Simulation summary

| compound | symmetry | system | theory | remark | result |
|---|---|---|---|---|---|
| La<sub>3</sub>AlO | Cmcm, no. 63 | - | r2SCAN | - | DOS within ~0.4 eV of E<sub>F</sub> 0.827 states/eV per atom |
| InVO<sub>4</sub>-V | - | - | HSE06 | - | calculated maximum gap around the Fermi energy 3.041 eV; calculated HOMO-LUMO energy gap ΔE<sub>HL</sub> 3.041 eV |
| cubic perovskite TlMnCl<sub>3</sub> | - | Fe at the Mn position, 1 out of 6 | HISS | doubtful | calculated maximum gap around the Fermi energy 5.090 eV |
| BaMg3La2 | P4/mmm | - | HSE06 | - | DOS within ~0.4 eV of E<sub>F</sub> 0.831 states/eV per atom |
| Ti<sub>2</sub>Zn<sub>5</sub>Si | Pbam, no. 55 | (1 0 0) surface plane, t<sub>film</sub> = 10.9 Å | HSE06 | - | DOS within ~0.2 eV of E<sub>F</sub> 0.377 states/eV per atom |
| ThFe<sub>2</sub>Ge<sub>2</sub> | I4/mmm, no. 139 | (1 0 1) surface plane, t<sub>film</sub> = 7.5 Å | HSE06 | doubtful: the cells may differ in a second way, such as a distortion that only some of them made, so their differences needn't come from the stated change | electron work function 4.54 eV |
| Y<sub>2</sub>MnPt<sub>3</sub>Al<sub>4</sub> | P-4m2, no. 115 | neutral Al vacancy (site 2 of 3), 30-atom host supercell | HSE12s | - | DOS within ~0.4 eV of E<sub>F</sub> 0.476 states/eV per atom; spin polarization ratio near the Fermi energy -2.93 %; cell spin magnetic moment 11.8 μB; maximum site-projected spin moment 4.377 μB |
| CaF2-type CoSi<sub>2</sub> | - | Ti at the Si position, 1 out of 16 | PET-OMAD-S (machine-learned potential) | - | substitution energy E<sub>sub</sub> 0.04 eV |